Calculated properties

formula & system & method & remark & attacked-Ge Bader charge [e] & q$_{Bader}$(leaving Ge) [e] & Bader effective charge of the attacking H atom from the molecule [e] & QTAIM charge of the transferred H atom [e] \\
\hline
amorphous GeSe & reaction Ge-Ge + H2 → Ge-H + H-Ge of one molecule with one Ge-Ge bond, at one 2.5 Å bond picked for a low product, with the attacked Ge bonded to 3 Se and 1 Ge, and the leaving Ge to 4 Ge at angles of 82°, 107° and 112° to the bond, in the product & r²SCAN+rVV10 & a learned potential made the glass & 1.06 & 0.27 & -0.27 & -0.28 \\